DFT results

Within DFT (r2SCAN), Ca4ThIr [#87] is found to have a ΔH_f of -0.26 eV per atom.
Within DFT (r2SCAN), MoTc2C2 [#194] is found to have an inverse absorption coefficient α⁻¹ at 30.4 nm from time-dependent density functional theory of 15.4 nm, an inverse absorption coefficient α⁻¹ at 58.4 nm from time-dependent density functional theory of 4.9 nm, a R(30.4 nm) from TDDFT of 0.63 % and a R(58.4 nm) from TDDFT of 32.3 %.
Within DFT (r2SCAN), PtAu4 [R-3m] is found to have a magnetic moment of 0.00 μ_B/atom.
Ti3N2Cl2 [R-3m] was studied in DFT (r2SCAN), where its ΔH_f equals -1.83 eV per atom.
Within r2SCAN+rVV10, Mo4Te5Se3 [R3m] is found to have a density of 7.30 g cm⁻³, a ΔE vs. competing phases of 23 meV per atom and an E_coh per atom of 4.17 eV per atom.
VWO5 [Pmn21] was studied in r2SCAN+U (remark: the magnetic order is undecided), where its magnetic moment equals 0.14 μ_B/atom.
Y2ScN3 [P-3m1] was studied in hybrid DFT (HSE06), where its computed E_gap equals 0.99 eV.
the MgMnGe3O8 (10-10) surface [#186] was studied in r2SCAN+U, where its surface energy equals 1.18 J/m^2.
the Cu5Al9TiS20 (10-1) surface [#8] was studied in DFT (r2SCAN), where its surface energy equals 0.50 J/m^2.
Within DFT (r2SCAN), ordered In0.5Al0.5O [#166] is found to have a ΔH_f of -2.39 eV per atom.
Within DFT (r2SCAN), LiB2C2 [#164] is found to have a logarithmic average phonon frequency ω_log in r2SCAN of 50.5 meV, a clean-limit London penetration depth (r2SCAN) of 49 nm, a ξ_0 (clean limit, r2SCAN) of 9 nm, a superconducting gap variation over the Fermi surface (r2SCAN) of 154 % and a λ_ep⟨(ħω)²⟩ with the r²SCAN functional of 5509 meV².
Sn(PF6)2 [#205] was studied in HSE06+D3, where its computed direct band gap equals 7.30 eV, its density equals 3.43 g cm⁻³ and its ΔE vs. competing phases equals 26 meV per atom.
SnGeSeS [#26] was studied in r2SCAN+rVV10, where its volume equals 24.1 Å3/atom.
SrMn2O3 [#36] was studied in r2SCAN+U, where its magnetic moment equals 0.00 μ_B/atom.
Within r2SCAN, of the electrons alone, at long wavelengths, BaSrScTaO6 [#82] is found to have an optical birefringence of 0.010 and a refraction index of 2.104.
Ba2CaZn2As2F4 [#139] (gap: G0W0, wavelength: 193, thickness: 500) was studied in DFT (r2SCAN), where its computed Kane energy at the minimum direct band gap equals 0.00 eV.
The (010) surface of Hg2Zn3Se3 [Pmm2] was studied in r2SCAN+rVV10, where its surface energy equals 0.31 J/m^2.
Pd5SnSi [#123] was studied in DFT (r2SCAN), where its ΔH_f equals -0.61 eV per atom.
TaBe2 [Fd-3m] was studied in DFT-PBEsol, where its magnetic moment equals 0.00 μ_B/atom.
delafossite copper(I) aluminate [#166] was studied in DFT (r2SCAN), where its magnetic moment equals 0.00 μ_B/atom.
Within DFT (r2SCAN), CsIr2As2 [#139] is found to have a volume of 24.1 Å3/atom.
Li2CuVSe4 [P-42m] (temperature: 300) was studied in DFT (r2SCAN), where its lattice thermal conductivity along the most conductive direction at room temperature (BTE, r2SCAN) equals 7.12 W/mK, its mean κ_lat at room temperature with no phonon–isotope scattering (r2SCAN phonon BTE) equals 3.84 W/mK, its proportion of heat-carrying phonon scattering due to four-phonon interactions in an r2SCAN BTE calculation at room temperature equals 31.2 %, its phonon MFP at 50% of cumulative κ_L at room temperature from the Boltzmann transport equation with r2SCAN equals 53.3 nm, its phononic thermal conductivity κ_ph parallel to the crystallographic a axis at room temperature from the BTE at the r2SCAN level equals 2.11 W/mK and its BTE-calculated b-direction phonon thermal conductivity κ_ph at room temperature in r2SCAN equals 2.11 W/mK.
DyAlB4 [#65] was studied in DFT (r2SCAN), where its phonon-limited resistivity along the most conductive direction at room temperature equals 6.28 μΩ-cm, its ratio of the largest to the smallest principal resistivity equals 3.20, its phonon-limited resistivity at 77 K from the Ziman formula (r2SCAN) equals 0.65 μΩ-cm, its temperature coefficient of resistivity (TCR) due to electron-phonon scattering at room temperature, calculated with r2SCAN equals 0.535 % per K, its τ_Drude (300 K, r2SCAN) equals 23.8 fs and its r2SCAN plasma frequency equals 4.32 eV.
Within DFT (r2SCAN), the LiAl3 (10-17) surface [#166] is found to have a work function φ of 3.68 eV.
Within r2SCAN+U, VO [P63/mmc] (temperature: 300) is found to have a r2SCAN+U BTE 4ph share of heat-carrying phonon scattering at room temperature of 8.0 % and a mean free path at which the normalized cumulative κ_ph reaches 0.5 at room temperature in r²SCAN+U BTE calculations of 119.6 nm.
Within r2SCAN+rVV10, for the best-conducting or the mean polarisation, InSn4Sb7 [#164] is found to have a lowest plasmon energy for the electric field along the most conductive direction or averaged over directions of 14.68 eV.
Within r2SCAN+rVV10, Cs2OTe2 [Cc] is found to have a ΔH_f of -1.09 eV per atom.
CdGe8Se2 [P-3m1] was studied in r2SCAN+rVV10, where its ΔH_f equals -0.15 eV per atom.
Within r2SCAN+U, V2WO8 [Pmmn] is found to have a ΔH_f of -2.23 eV per atom.
Within DFT (r2SCAN), the Ru3RhSi4 (110) surface [#229] is found to have a surface energy of 1.10 J/m^2.
Within DFT (r2SCAN), NaCaBiN2 [#47] is found to have a bulk modulus B_0 of 31 GPa.
Within DFT (r2SCAN), Cs3LiSi4As4Te4 [R3m] is found to have a static dielectric constant of 5.7.